HfO<sub>2</sub>:Ba,Ta (6.25 and 12.5 cat%, respectively) in the monoclinic P21/c phase, fully relaxed Hf<sub>26</sub>Ta<sub>4</sub>Ba<sub>2</sub>O<sub>64</sub> supercell, one special quasi-random structure
functional: PBEsol
tr(ε^S)/3 (static, relative): 20.8
smallest principal component of the clamped static dielectric tensor: 16.7
intermediate principal component of the static permittivity tensor (clamped): 22.3
highest principal static k value at fixed strain: 23.5

amorphous In<sub>2</sub>O<sub>3</sub> (a-In<sub>2</sub>O<sub>3</sub>), O atom (of a hydroxyl; neighbours In at 2.19 Å (which has 5 O), In at 2.31 Å (6 O), In at 2.47 Å (5 O); H at 0.974 Å; 0.97 Å from the defect) at interstitial H (charge +1; as a hydroxyl; nearest metals In at 2.6 Å, In at 2.7 Å, In at 3.1 Å, In at 3.3 Å and In at 3.4 Å)
functional: r2SCAN with a full core hole
remark: such values missed their lab check; a learned potential made the glass; includes a lasting rearrangement of the glass
shift in the O K-edge absorption threshold with respect to the same atom without the defect: 2.31 eV
ΔE<sub>centroid</sub> (O K-edge XAS, relative to the same atom without the defect): 0.91 eV

CH<sub>3</sub>CNCH<sub>3</sub> adsorbed on the Al/Cu-terminated (001) surface of η2-CuAl, indexed with b < c < a
functional: RPBE//rev-vdW-DF2
remark: the same calculation in rev-vdW-DF2 missed its lab check
reaction energy to form it from the gases CH<sub>4</sub>, NH<sub>3</sub> and H<sub>2</sub>: 3.12 eV

amorphous In-Zn-O with In:Zn = 1:3, Zn atom (bonded to 4 O; 3.49 Å from the defect) at an O vacancy (charge +2; the missing O was bonded to 1 In and 3 Zn; nearest metals Zn at 2.2 Å, Zn at 2.2 Å, In at 2.6 Å, Zn at 2.6 Å and Zn at 3.5 Å)
functional: HSE06 on r2SCAN geometries
remark: such values missed their lab check; a learned potential made the glass; the sign means little, as η is near 1
⁶⁷Zn quadrupole coupling constant (C_Q): -23.4 MHz